We ran DFT (PBEsol) on tetragonal Cr₃SnP (space group P4̄2₁m) (remark: doubtful) and found that its net magnetization is 0.2 μ_B/atom.

When monoclinic HgMnTe₂ (space group Cm) (in the CdMnTe₂ lattice) is calculated with DFT (PBEsol), the net magnetization is 0.0 μ_B/atom.

When a two-dimensional (2D) nanosheet of VPBr is calculated with DFT-LDA (remark: doubtful: the smearing may have much effect on the result), the net magnetization is 0.0 μ_B/atom.

We ran HSE06 hybrid DFT on monoclinic MnZnS₂ (space group Cm) ((001) plane strained biaxially by +1%) and found that its net magnetization is 0.0 μ_B/atom.

When rhombohedral Ba₂CoB₆O₁₂ (space group R3̄) is calculated with PBE+U, the net magnetization is 0.1 μ_B/atom.

When hexagonal LaY₃Ni₂Si₆ (space group P6/mmm) is calculated with DFT (PBE), the net magnetization is 0.0 μ_B/atom.

We ran DFT-LDA on cubic Ir₂FeSn (space group Fm3̄m) and found that its net magnetization is 0.9 μ_B/atom.

When cubic Ru₂FePb (space group Fm3̄m) is calculated with r2SCAN meta-GGA, the net magnetization is 1.1 μ_B/atom.